{"formula": "Ba1 O6 Sc2 Sr2", "sg": "I4/mmm", "case": "(101) facet, film 4.0 angstroms in thickness", "xc": "HSE06 hybrid DFT", "electron affinity [eV]": 1.37}
{"formula": "Al25 P27 Te2", "sg": "Imm2", "case": "intermediate pair", "xc": "r2SCAN meta-GGA", "shortest distance between the two Te atoms [Å]": 5.256}